First-principles data

Crystal  Symmetry  System  Functional  Remark  Result
Si(111), with one F on each top Si atom  -  surface F atom (bonded to B of the adsorbate; 2.7 Å above the adsorbate-free surface's top heavy atom) beside reacted BCl3 (split into BCl2F (with F from the slab, with no bond to the surface) and Cl (on Si)), coverage 0.87 per nm²  r2SCAN+rVV10  an idealized termination; other products may be lower  d(F–B_ads) 1.31 Å
amorphous In-Ga oxide (In:Ga = 1:5)  -  O atom (bonded to 2 Ga; to 3 Ga without the defect; 2.31 Å from the defect) at an O vacancy (charge +2; the missing O was bonded to 3 Ga; nearest metals Ga at 1.6 Å, Ga at 2.4 Å, Ga at 3.1 Å, In at 3.3 Å and Ga at 3.6 Å)  LAK on r2SCAN geometries  such values missed their lab check; a learned potential made the glass; includes a lasting rearrangement of the glass; the sign means little, as η is near 1  ¹⁷O QCC (C_Q) -5.21 MHz
[CuBr₂(H₂O)₃] in water  -  square pyramidal, doublet  ωB97M-V/SMD//B3LYP-D4 with no outer waters  -  intrinsic atomic orbital (IAO) charge of the Cu atom 1.27 e; average Br ligand charge (IAO) -0.74 e; average IAO charge per water ligand 0.07 e; IAO partial charge of the most positively charged hydrogen atom 0.434 e; net spin population (α − β) on Cu 0.69
the reaction CH3C(CH3)NCHCH* → CH3CCH3* + CHCHN* on Al-terminated NiAl(100)  -  -  rev-vdW-DF2  this method missed its lab check  reaction barrier measured from the adsorbed reactant 0.82 eV
beta-Si₃N₄  P6₃/m, no. 176  Ge_Si–Mg_Si center, charge -1, Cs symmetry  RPBE at r2SCAN's lattice  -  ⟨d(Mg–N)⟩ over 4 N neighbors of the defect Mg 1.932 Å
interstitial H in amorphous In-Ga-Zn oxide (In:Ga:Zn = 4:1:1)  -  174-atom sample no. 3  HSE06 + transition-state theory with r2SCAN prefactors  a learned potential made the glass; the activation energy is too high, to judge by measurements  log10 of the defect diffusion coefficient in cm²/s for charge state +1 at 100 °C -17.4; log10 of the defect diffusion coefficient in cm²/s for charge state +1 at 200 °C -14.3; log10 of the defect diffusion coefficient in cm²/s for charge state +1 at 300 °C -12.2; log10 of the defect diffusion coefficient in cm²/s for charge state +1 at 400 °C -10.7
N_O near the a-HfO₂/a-InGaZn₄O₇ interface  -  0.7 Å into the amorphous HfO2 from interface 2, at a site bonded to 3 Hf, Fermi level at the VBM of amorphous InGaZn4O7, against N2 molecules and O2 molecules  HISS  one site in one model; not converged with the cell's size; not checked against measurements  defect formation energy E_f for q = +1 2.82 eV
an O vacancy near the interface of orthorhombic Hf0.5Zr0.5O2(100) on amorphous Al2O3  -  2.9 Å into the amorphous Al2O3 from interface 2, at a site bonded to 3 Al  HSE06  one site in one model; this method missed its lab check  isotropic HFCC (27Al) of the atom with the largest spin population, charge state +1 240.4 MHz